crystal	space group	system	method	remark	substitution energy [eV]
tetragonal ScGa2AlN4	No. 111	Ge on the Sc site (Ge_Sc), on 1 of 4 sublattice sites	WC	doubtful: it includes the strain energy of another functional's geometry	3.59
rhombohedral ScAlO3	No. 155	Ga on the Al site (Ga_Al), on 1 of 8 sublattice sites	rSCAN	doubtful: it includes the strain energy of another functional's geometry	3.04